When NiPtO4 (P-3m1, trigonal) (-3% uniaxial strain parallel to [0001]) is calculated with TM, the calculated band gap is 0.26 eV.

When Ba4AsTe2Br (I4/mmm, tetragonal) is calculated with r2SCAN, the electron effective mass m* is 0.39 m_0.

When TiCo3B2 (P6/mmm, hexagonal) is calculated with TASK, the net magnetization is 0.07 μB/atom.

We ran r2SCAN on Sn9Ge3Si8 (C2) (+2% uniaxial strain along [001], other dimensions held) and found that its average nearest-neighbor distance is 2.566 Å, its distance from silicon to the closest atom in its first coordination shell is 2.466 Å and its longest Si–neighbour distance in the first coordination sphere is 2.633 Å.